Calculated properties

Within r2SCAN+rVV10, interstitial Mo in cristobalite-like GeSe2 (space group I-42d) (remark: the spin is unsure; a lower state may be missing) is found to have a m_loc(Mo), q = +1, PAW-sphere projection of 1.05 Bohr magnetons.